{"formula": "AuZn4Ga", "sg": "P4/mmm", "case": "Ge substituting for Ga, 1 in 4", "xc": "rev-vdW-DF2", "remark": "doubtful: it includes the strain energy of another functional's geometry", "substitution energy [eV]": 0.3}